First-principles data

With DFT (r2SCAN), we obtain for InGaZnO4 (R3m) with W on 25% of the Ga sites (3.1×10²¹ cm⁻³) (crystal with Ga and Zn in separate layers, periodic array of neutral dopants, at the undoped r2SCAN lattice, site symmetry m) (remark: not checked against measurements; another form is close in energy, and other methods may prefer it) an interatomic distance from W averaged over its first nearest neighbors (1NN) of 2.018 Å, a min. NN distance of W of 1.907 Å, a largest distance from W to a nearest neighbor of 2.057 Å, an off-site displacement of the tungsten atom of 0.29 Å, a M_tot per dopant of 2.6 μB and an avg. NN bond length of the replaced host atom (undoped) of 1.932 Å.